First-principles data

vitreous GeS2, reaction S-S + HBr → S-Br + H-S of one molecule with one S-S bond, at one 2.06 Å bond picked for a low product, with the attacked S bonded to 1 S and 1 Ge, and the leaving S to 1 S and 1 Ge at an angle of 114° to the bond / transition-state theory on r2SCAN+rVV10 (remark: not checked against measurements; a learned potential made the glass; no tunnelling or back reaction) / lg A at 900 °C (prefactor A in s⁻¹, incl. ZPVE contribution): 10.7
amorphous-phase In2O3, In atom (neighbours O at 2.09, 2.13, 2.16 and 2.19 Å; H at 1.84 Å; nearest metal In at 3.19 Å; 1.84 Å from the defect) at an O vacancy with one H 2.5 Å away (charge -1; as H on metal; the missing O was bonded to 3 In; the metals nearest to the vacant site are In at 1.7 Å, In at 2.0 Å, In at 2.5 Å, In at 3.3 Å and In at 4.0 Å) / LAK on r2SCAN geometries (remark: such values missed their lab check, which had only other elements; a learned potential made the glass; it may ionize in a larger cell; metals trap two of the electrons, and in HSE06 such forms are almost never as stable as charge +1) / ¹¹⁵In C_Q: -139 MHz / η_Q: 0.82
Mg in place of one N atom 2.4 Å below the N-terminated ε-TaN(10-11) surface, Mg relaxes off the site / RPBE on rescaled rev-vdW-DF2 geometries (remark: the same calculation in rev-vdW-DF2 missed its lab check on pure metals; metastable, as the impurity lies over 1 eV lower away from the site) / substitution energy of Mg for N, Mg from solid Mg, N returned to gaseous NH3 minus 3/2 H2: 7.60 eV
interstitial H in amorphous In-Ge-O with an In/Ge atomic ratio of 5/1 / HSE (remark: a learned potential made the glass; not checked against measurements; only 5 of 18 sites gave a value; in r2SCAN it would probably ionise first at some sites) / SD over sites of the lowest one-hop barrier from H on a metal to a hydroxyl, charge state -1: 0.28 eV
CdTe, Au substitutional on Cd (Au(Cd)), net spin 1 μB at charge 0 and 0 μB at charge -1 / HISS (remark: such values missed their lab check) / vertical PL energy, conduction band electron captured by the defect at q = 0: 1.28 eV / E_abs for electron photoemission to the conduction band from q = -1 (vertical): 1.60 eV / vertical transition energy for radiative hole capture, initial charge state -1: 0.25 eV / vertical excitation energy from the VBM to the defect level, initial charge state 0: 0.57 eV
reaction Al(MeCp)Cl2* → Al(MeCp)Cl* + Cl* on Al-terminated D023-ZrAl3(110) / r2SCAN+rVV10//rev-vdW-DF2 (remark: this method puts whole depositions too far uphill) / reaction energy for separately adsorbed reactants and products: 0.00 eV
an O vacancy near the interface of orthorhombic HfO2(100) on amorphous SiO2, 0.3 Å into the orthorhombic HfO2 from interface 1, at a site bonded to 2 Hf + 1 Si / r²SCAN (remark: one site in one model; a metastable level in HSE06; includes a wider rearrangement of the stack; the same calculation in HSE06 missed its lab check) / CTL (+2/+1) relative to the o-HfO2 VBM: 3.72 eV / CTL (+1/0) relative to the o-HfO2 VBM: 2.17 eV
In-Zn-O in the amorphous phase (In:Zn at. ratio 5:1), In atom (bonded to 5 O; 3.63 Å from the defect) at interstitial H (charge -1; as a hydroxyl; nearest metals In at 2.6 Å, In at 3.0 Å, In at 3.0 Å, In at 3.3 Å and In at 3.3 Å) / r²SCAN (remark: such values missed their lab check, which had only other elements; a learned potential made the glass; the structure isn't a minimum in HSE06; it may ionize in a larger cell; metals trap two of the electrons, and in HSE06 such forms are almost never as stable as charge +1; includes a lasting rearrangement of the glass) / ¹¹⁵In C_Q: 222 MHz / η_Q: 0.35
monoclinic ZrO2 (P21/c), Cl on O's site next to Sc on Zr's site, charge +1, spin 1/2, on the O site with 3 Zr at a mean 2.09 Å, about C1 symmetry, nucleus: O with 2 Zr at 2.18 to 2.26 Å, 1 Sc at 2.30 Å and 1 Cl at 2.40 Å, with the most spin / HSE (remark: this charge is never the stable one) / isotropic hyperfine parameter a for ¹⁷O: -49.1 MHz / anisotropic ¹⁷O hyperfine coupling constant b (A∥ = a + 2b): -121 MHz / electric quadrupole interaction constant eQV_zz/h of O-17: -13.5 MHz / quadrupolar asymmetry parameter η_Q: 0.11 / Voronoi spin population of the atom: 0.793 electrons / s-orbital spin population in the atom's PAW sphere: 0.012 electrons
graphene (free-standing) with a six-atom, single-ring vacancy, plus one Si atom / RPBE-D3(0) on r2SCAN+rVV10 geometries (remark: barely checked against measurements) / E_ads at the preferred site (vs. isolated atom, > 0 if bound): 6.93 eV / energy of the deepest site relative to adsorption on the pristine sheet: -6.50 eV
β-Ga2O3 (C2/m), Be on Ga's site next to Si on Ga's site, charge +1, spin 1/2, on the Ga site with 4 O at a mean 1.84 Å and the Ga site with 4 O at a mean 1.84 Å, about Cs symmetry, nucleus: Be with 3 O at 1.60 to 1.64 Å, part of the defect, 2.04 Å from the atom with the most spin / r2SCAN on HSE06 geometries / A_iso(⁹Be): 2.12 MHz / axial component b of the beryllium-9 hyperfine tensor (A∥ = A_iso + 2b): -0.80 MHz / ⁹Be quadrupole coupling constant: 1.38 MHz / Voronoi spin population of the atom: -0.008 electrons
aqueous conversion of [Cu(H2P2O7)(H2O)2]⁻ (distorted T-shaped, singlet, ligand bound by 1 phosphoryl O, protonated at phosphoryl O ×2) to [Cu(H2P2O7)(H2O)3]⁻ (tetrahedral, singlet, ligand bound by 1 phosphoryl O, protonated at phosphoryl O ×2), balanced by liquid water; ligand, in any protonation state: pyrophosphate / LC-ωPBE-D3(BJ)/SMD//B3LYP-D4 with no outer waters (remark: not checked against measurements) / standard Gibbs energy change at 25 °C: 14.5 kJ mol⁻¹
sapphire (Al2O3), complex formed by a Ca substitutional on Al and a Zr substitutional on Al (Ca(Al)–Zr(Al)), charge +2, spin 1, about C1 symmetry, nucleus: Zr with 6 O at 2.00 to 2.10 Å, part of the defect, 5.35 Å from the atom with the most spin / PBEsol on HSE06 geometries (remark: the isotropic part lacks core polarization) / Zr-91 spin-dipolar hyperfine constant A_dip (A∥ = A_iso + 2A_dip): -0.06 MHz
Ga-Zn-O in the amorphous phase (Ga:Zn at. ratio 2:1), H atom (neighbours Ga at 1.63 Å (which has 4 O), Zn at 1.75 Å (3 O); nearest O at 2.62 and 2.68 Å) at an O vacancy holding one H (charge -1; as H on metal; the missing O was bonded to 2 Ga and 1 Zn; nearest metals Ga at 1.6 Å, Zn at 1.8 Å, Ga at 3.1 Å, Zn at 3.4 Å and Ga at 3.5 Å) / LAK on r2SCAN geometries (remark: such values missed their lab check, which had only other elements; a learned potential made the glass; metals trap two of the electrons) / NQCC C_Q for ²H: 0.080 MHz / η_Q: 0.24
amorphous In-Ga-Zn oxide (In:Ga:Zn = 1:2:1), Ga atom (bonded to 5 O; 2.77 Å from the defect) (the lower in coupling of 2 such) at interstitial H (charge +1; as a hydroxyl; nearest metals Ga at 2.3 Å, In at 2.6 Å, Ga at 2.8 Å, Ga at 2.8 Å and Ga at 2.9 Å) / HSE06 on r2SCAN geometries (remark: such values missed their lab check; a learned potential made the glass) / C_Q (e²qQ/h) of ⁷¹Ga: -22.2 MHz
Ti (P63/mmc), substitutional Cd dopant (Cd(Ti)) / r²SCAN / magnetic moment on the Cd atom: 0 Bohr magnetons / nearest Cd–Ti separation: 2.91 Å